Computed values

Cs2TlI3 (Immm) by r2SCAN+rVV10 => E_above_hull 51 meV/atom, cohesive energy 2.77 eV/atom, ρ 4.59 g/cc, formation enthalpy with spin-orbit coupling -1.355 eV/atom
Bi3InTe6 (R3m) by r2SCAN+rVV10 => CBM effective mass 0.21 mₑ
Y3Mg3PdZn2 (P-62m) by DFT (r2SCAN) => density of electronic states at εF 1.03 per eV per atom
SrThI6 (C2/c) by r2SCAN+rVV10 => Vzz(Sr) 1.12 ×10²¹ V/m², (Vxx − Vyy)/Vzz at the Sr site 0.45, unsigned quadrupole coupling constant (QCC) of Sr 8.25 MHz, highest zero-field quadrupole resonance frequency of the Sr nuclei 1.35 MHz, Vzz(Th) 1.28 ×10²¹ V/m², (Vxx − Vyy)/Vzz at the Th site 0.49
double perovskite NaHoNiWO6 by r2SCAN+U => electron DOS effective mass 12 mₑ, electron effective density of states (Nc) at 300 K 9.9e+20 per cm³, CB1–CB2 separation within the CBM spin channel 0.00 eV, valence-band hole effective mass 5.7 mₑ, hole density-of-states effective mass 5.9 mₑ, effective density of states in the valence band at 300 K 3.6e+20 per cm³
LaWGe3 (P6_3/mmc) by DFT (r2SCAN) => formation energy from the elements -0.40 eV/atom
C16H12K2O6 (P2_1/c) by r2SCAN+rVV10 => m*h,b 4.8 mₑ
NbNi4As2 (P4_2/mnm) by DFT (r2SCAN) => density of electronic states at εF 0.74 per eV per atom